Task: estimate the r2SCAN+rVV10 result for yttrium-doped tetragonal Hf0.5Zr0.5O2 (space group P42/nmc) with Y on 6.25% of its cation sites and compensating vacancies on 1.56% of its O sites (in-plane lattice fixed to the polar phase's (111) plane at -1% biaxial strain, most stable orientation of this phase, one Hf15Zr15Y2O63 special quasirandom structure).
Answer: effective coordination number of O 3.4 and mean bond length of O 2.151 Å

Task: estimate the DFT (PBEsol) result for the alternating A- and B-type close-packed steps on the (0001) surface of Ti (P63/mmc) (stepped (01-14) face without reconstruction, monolayer steps, 5.0 Å terrace width, two alternating step edges averaged) (remark: the same calculation in r2SCAN+rVV10 missed its lab check).
Answer: step formation energy per period 273 meV and step formation energy per length 94.0 meV/Å

Task: estimate the RPBE//rev-vdW-DF2 result for RuP3 (P-1) (remark: not checked against measurements).
Answer: harmonic free energy of formation at 200 °C (from solid Ru and black phosphorus) -0.498 eV/atom, harmonic free energy of formation at 300 °C (from solid Ru and black phosphorus) -0.491 eV/atom and harmonic free energy of formation at 400 °C (from solid Ru and black phosphorus) -0.485 eV/atom

Q: What does LAK give for SrPdSn3 (I4mm) (structure optimized with r2SCAN)?
A: The ballistic conductance per area (across the (001) plane) is 0.310 ×10¹⁵ S/m², the ballistic conductance per area (across the (100) plane) is 0.412 ×10¹⁵ S/m², the ballistic conductance per area (across the (110) plane) is 0.412 ×10¹⁵ S/m², the ballistic conductance per area (across the (101) plane) is 0.407 ×10¹⁵ S/m² and the ballistic conductance per area (across the (111) plane) is 0.408 ×10¹⁵ S/m².

Task: estimate the ωB97M-V/SMD//B3LYP-D4 result for the aqueous cleavage of the Si-Si bond of Si(OH)3-SiH3 (a cluster model of silicon) by water (3 further explicit waters, in pure water, associative path) (remark: this method missed its lab check).
Answer: electronic energy of the product complex relative to the separated reactants -146.1 kJ/mol

Q: What does r2SCAN+rVV10 give for a rearranged form of hydroxylated hexagonal La2O3(0001), with OH, after replacing 10.0 OH per nm² by Br (1.20 nm² cell) (remark: a rebuilt layer, which a real surface needn't reach; from a provisional projection)?
A: The mean Br-La ICOHP (added Br bonded to 2 La) is -2.62 eV and the mean Br-La bond order ICOBI (added Br bonded to 2 La) is 0.48.

Q: What does HSE06 on r2SCAN geometries give for an O atom (bonded to 4 Zn; 3.02 Å from the defect) at interstitial H (charge -1; as a hydroxyl; nearest metals Zn at 2.4 Å, Zn at 2.4 Å, Zn at 2.6 Å, Zn at 2.6 Å and Zn at 2.7 Å) in a-Ga-Zn-O (cation ratio Ga:Zn = 1:5) (remark: such values missed their lab check; a learned potential made the glass; metals trap two of the electrons, and in HSE06 such forms are almost never as stable as charge +1; includes a lasting rearrangement of the glass; the sign means little, as η is near 1)?
A: The quadrupole coupling C_Q of ¹⁷O is -1.06 MHz.

Q: What does ωB97M-V//ωB97X-D3(BJ) give for the gas-phase reaction Al(CH3CH(CH3)O)(CH3)2 + Si(NH2)4 → Al(CH3)2(NH2) + Si(NH2)3(OCH(CH3)2) (second reactant: a molecular model of an amino group; surface modeled: silicon nitride)?
A: The Eckart tunneling factor at the highest transition state (100 °C) is 1, the Eckart tunneling factor at the highest transition state (200 °C) is 1, the Eckart tunneling factor at the highest transition state (300 °C) is 1 and the Eckart tunneling factor at the highest transition state (400 °C) is 1.

Task: estimate the transition-state theory with Eckart tunneling on r2SCAN-D4//ωB97X-D3(BJ) result for the gas-phase ligand exchange SnCl4 + SiH2I2 → SnCl3I + SiH2ClI (remark: not checked against measurements).
Answer: log10 of the rate constant in cm³ molecule⁻¹ s⁻¹ (100 °C, high-pressure limit) -27.8, log10 of the rate constant in cm³ molecule⁻¹ s⁻¹ (200 °C, high-pressure limit) -25.0, log10 of the rate constant in cm³ molecule⁻¹ s⁻¹ (300 °C, high-pressure limit) -23.2 and log10 of the rate constant in cm³ molecule⁻¹ s⁻¹ (400 °C, high-pressure limit) -21.9

Task: estimate the scalar-relativistic Hartree-Fock result for the isolated neutral As–Os diatomic system (lowest-energy electronic solution found, head-on encounter, energy as ECM) (remark: not checked against measurements; lacks spin-orbit coupling, which matters here).
Answer: distance of closest approach (at 3 eV) 1.857 Å, distance of closest approach (at 10 eV) 1.643 Å, distance of closest approach (at 30 eV) 1.420 Å, distance of closest approach (at 100 eV) 1.152 Å and distance of closest approach (at 300 eV) 0.909 Å

Q: What does LDA on r2SCAN+rVV10 geometries give for cerium substituted on the hafnium site at the 180° domain wall on (100) in ferroelectric Pca2_1 Hf0.5Zr0.5O2 (with the tetragonal pattern reversed and the polar layers in register, cations ordered in planes that alternate along c, charge 0, defect at (0, 0, 0) of the non-polar parent's cell, one defect per 51 Å² of wall, wall moving with oxygen crossing the cation plane) (remark: not checked against measurements)?
A: The barrier for the same area of wall without the defect is 0.138 eV.

Q: What does HSE06 on r2SCAN+rVV10 geometries give for substitutional Hf on the Al site at the 180° domain wall lying in the (21-30) plane of wurtzite AlN (IDB* wall with kinks 2½ cells apart that move as it steps, under +4% biaxial strain transverse to the polar axis, one defect of charge +1 per 83 Å² of wall) (remark: not checked against measurements; uncorrected for its images' field, which can attract the wall)?
A: The barrier for the wall to step through the defect (easier direction) is 0.431 eV, the barrier for the wall to step through the defect (harder direction) is 0.436 eV, the highest overall climb for the wall to pass the defect (easier direction) is 0.800 eV and the highest overall climb for the wall to pass the defect (harder direction) is 0.811 eV.

Task: estimate the r2SCAN+rVV10 result for the etch step (*O)3Sn(OH) + HF(g) → (*O)3SnF + H2O(g) (HF replacing OH; Sn in place of the reacting Si atom) on α-cristobalite SiO2 cut along the (101) plane and hydroxylated to 4.9 Q³ Si–OH groups per nm² (cell area 1.63 nm²) (remark: the saddle covers only a later part of the step).
Answer: zero-point correction to the activation barrier (from the start of the path) -0.02 eV and zero-point correction to the transition-state energy (relative to the separated reactants) 0.10 eV

Q: What does HSE06 on r2SCAN+rVV10 geometries give for 1L-MoS2 on polar 1L-Ga2S3 (α-In2Se3 type) (2×2/√3×√3 stacking, 30° rotation, mismatch taken up by the polar layer, its sixfold-coordinated side facing MoS2 and its dipole pointing away) (remark: not checked against measurements)?
A: The valence band offset (MoS2's edge minus the polar layer's) is 1.253 eV, the valence band edge of MoS2 relative to the vacuum below the polar layer is -4.774 eV, the conduction band offset (MoS2's edge minus the polar layer's) is 0.807 eV and the conduction band edge of MoS2 relative to the vacuum below the polar layer is -2.599 eV.

Task: estimate the B3LYP-D4/C-PCM result for the fifth intermediate in the aqueous cleavage of the Si-N bond of Si(NH2)3-NHSiH3 (a cluster model of silicon nitride) by water (helped by ethylenediamine) (3 further explicit waters, etchant at 1 mol/L, associative path; at this point: adduct).
Answer: Si-N distance (bond to the leaving group) 2.002 Å, Si-O distance (new bond) 1.614 Å and angle between the new bond and the bond to the leaving group 90 degrees

Q: What does DD-RSH-CAM give for W replacing Ga (WGa) in ordered Ga0.125Al0.875N (Cm) (ordered phase of the alloy) (remark: a further charge may be stable)?
A: The highest stable charge is 3 e and the lowest stable charge is -2 e.

Q: What does r2SCAN+rVV10 give for wurtzite GaN ((0001) film at 0% biaxial strain, uniform polarization reversal through the layered hexagonal structure)?
A: The volume per cation site (at the transition state) is 22.08 Å³, the c/a ratio (at the transition state) is 1.590 and the calculated band gap (at the transition state) is 2.45 eV.

Task: estimate the rev-vdW-DF2 result for the elementary step N(CH3)3* + * → CH3N(CH2)CH3* + H* on Mo(110) (remark: not checked against measurements).
Answer: reaction energy (each species adsorbed separately) -0.74 eV

Q: What does RPBE//rev-vdW-DF2 give for an adlayer of dmbd on Al-terminated RuAl(100) (1.61 nm² cell, dmbd: 2,3-dimethylbutadiene) (remark: not checked against measurements; a forced packing, past saturation; lies above a mixture of thinner and denser layers in rev-vdW-DF2)?
A: The mean adsorption energy per adsorbate (negative if bound) (3.1 per nm²) is 0.17 eV.

Task: estimate the transition-state theory on optB88-vdW//r2SCAN+rVV10 result for bis(cyclopentadienyl)ruthenium adsorbed on a full inhibitor layer of (dimethylamino)trimethylsilane (bound by SiMe3(NMe2) → SiC5H14N* + ½ H2; 1.9 per nm²), less one molecule per cell, on clean Ru(0001) surface (at a gas pressure of 10 Pa, in a 1.57 nm² simulation cell) (remark: not checked against measurements; with estimated vibrations).
Answer: log10 of the equilibrium fractional coverage by the intact molecule, ignoring reactions (250 °C) -4.2

Q: What does r2SCAN meta-GGA give for beta-Ga2O3 (C2/m) containing 1.6×10²¹ bromine atoms per cubic centimeter in place of 2.78% of its oxygen atoms (periodic array of neutral dopants, site beside 3 Ga (1 of them tetrahedral), at the undoped r2SCAN lattice, no spin-orbit coupling) (remark: the same calculation in HSE06 missed its lab check; forms that distort the whole host were lower)?
A: The calculated change in the band gap (undoped host with as many electrons in jellium) is -0.020 eV, the rise of the absorption edge (undoped host with as many electrons in jellium) is 1.356 eV, the optical effective mass (undoped host with as many electrons in jellium) is 0.483 m_e and the unscreened plasma energy (undoped host with as many electrons in jellium) is 2.13 eV.

Q: What does harmonic transition-state theory on r2SCAN+rVV10//rev-vdW-DF2 give for the reaction CH3CH* → CH3* + CH* on Al/Ir-terminated IrAl(110) (remark: the same calculation in rev-vdW-DF2 missed its lab check on barriers)?
A: The log10 of the forward rate constant in s⁻¹ (200 °C) is -1.1, the log10 of the forward rate constant in s⁻¹ (300 °C) is 1.4, the log10 of the forward rate constant in s⁻¹ (400 °C) is 3.1 and the log10 of the backward rate constant in s⁻¹ (300 °C, per site at unit coverages) is 2.0.

Task: estimate the ωB97X-D3(BJ) result for gaseous Ru(allyl)Br(CO) (name: (allyl)bromo(carbonyl)ruthenium).
Answer: zero-point energy 2.222 eV

Q: What does r2SCAN+rVV10 give for an inhibitor layer of phenylphosphonic acid (bound by PhPO3H2 + OH* → PC6H5O3* + H* + H2O) on amorphous HfO2 with 6.7×10¹⁴ OH/cm² (surface cell area 1.19 nm²) (remark: this method missed its lab check on layers' densities and losses; one patch of a glass that a learned potential made; the first product reacted further)?
A: The saturation coverage (until sites run out or further molecules gain over 1.0 eV less than the first) is 3.3 molecules per nm².

Task: estimate the TASK result for the oxygen vacancy (V_O) with adjacent aluminum-for-hafnium substitution (2 Al for 2 Hf) near the interface of amorphous In2O3 with amorphous HfO2 (within non-crystalline HfO2, 1.0 Å from interface no. 1) (remark: one site in one model; shallow levels aren't counted).
Answer: stable charge with the Fermi level at the VBM of amorphous In2O3 2 e and stable charge with the Fermi level at the CBM of amorphous In2O3 0.00 e

Task: estimate the r2SCAN-D4//ωB97X-D3(BJ) result for the gas-phase dissociative ionization e⁻ + WO(OMe)2 → W(OMe)2 + O⁺ + 2 e⁻ (remark: not checked against measurements; a ground state's spin is unsure).
Answer: thermochemical threshold energy at 0 K 21.51 eV

Q: What does HSE06 on r2SCAN geometries give for an O atom (bonded to 3 In; to 3 In and 1 Ga without the defect; 1.62 Å from the defect) at interstitial H (charge -1; as a hydroxyl; nearest metals Ga at 2.5 Å, In at 2.6 Å, In at 2.8 Å, In at 2.9 Å and In at 3.0 Å) in a-In-Ga-O (cation ratio In:Ga = 1:1) (remark: such values missed their lab check; a learned potential made the glass; metals trap two of the electrons, and in HSE06 such forms are almost never as stable as charge +1; includes a lasting rearrangement of the glass)?
A: The quadrupole coupling C_Q of ¹⁷O is 3.64 MHz.

Q: What does HSE06 ΔSCF on r2SCAN geometries give for a Ge–Sn defect pair (GeSi–SnSi) in Si (charge 0, atom: Sn with 3 Si at 2.53 Å and 1 Ge at 2.57 Å, part of the defect) (remark: such values missed their lab check, which had only other elements; one k-point can split like atoms by about 0.3 eV)?
A: The core-level Sn 3d binding-energy shift (relative to Sn on Si's site at charge 0) is 0.00 eV.

Task: estimate the rev-vdW-DF2 result for the reaction CHNH2* → CHNH* + H* on Si-terminated NbSi2(10-12) (remark: this method missed its lab check; the surface itself rearranges).
Answer: activation barrier from the adsorbed reactant 0.99 eV

Task: estimate the HSE06 on r2SCAN geometries result for a Zn atom (bonded to 3 O and 1 H; to 4 O without the defect; 1.77 Å from the defect) at an O vacancy holding one H (charge -1; as H on metal; the missing O was bonded to 1 In, 1 Ga and 2 Zn; nearest metals Ga at 1.9 Å, Zn at 2.0 Å, Zn at 2.3 Å, In at 2.9 Å and Zn at 3.5 Å) in amorphous In-Ga-Zn oxide (In:Ga:Zn = 1:3:6) (remark: such values missed their lab check; a learned potential made the glass; it may ionize in a larger cell; metals trap two of the electrons, and in HSE06 such forms are almost never as stable as charge +1).
Answer: quadrupole coupling C_Q of ⁶⁷Zn -27.9 MHz

Q: What does r2SCAN-D4//ωB97X-D3(BJ) give for F atom loss from gaseous HfH2F to form HfH2 (remark: not checked against measurements; a structure keeps a stray imaginary mode)?
A: The bond dissociation energy at 0 K is 7.19 eV.

Q: What does r2SCAN meta-GGA give for B replacing Ge (BGe) in zinc-blende Si0.5Ge0.5 (an ordered alloy, charge -1, Td symmetry, atom: the defect's B, with 4 Si as neighbours)?
A: The single-atom (Einstein) wavenumber (stiffest axis, with all other atoms held) is 544 cm-1, the single-atom (Einstein) wavenumber (middle axis, with all other atoms held) is 544 cm-1 and the single-atom (Einstein) wavenumber (softest axis, with all other atoms held) is 544 cm-1.